PET-OMAD-S (machine-learned potential) gives WMo2Si6 (space group C222) (-4.5% uniaxial strain along [010], other dimensions held) (remark: without LO-TO splitting) a top optical phonon of 452 cm-1. SevenNet-l3i5 (machine-learned potential) gives tetragonal CaO₃Ru (space group I4/mcm, No. 140) (remark: without LO-TO splitting) a top optical phonon of 583 cm-1. MACE-MPA-0 (machine-learned potential) gives trigonal Cd₂Mg₂S₃Te (space group P3m1, No. 156) (remark: without LO-TO splitting) a top optical phonon of 342 cm-1. GGA-PBEsol gives orthorhombic BaILuO₂ (space group Cmcm, No. 63) (remark: doubtful; without LO-TO splitting) a top optical phonon of 592 cm-1.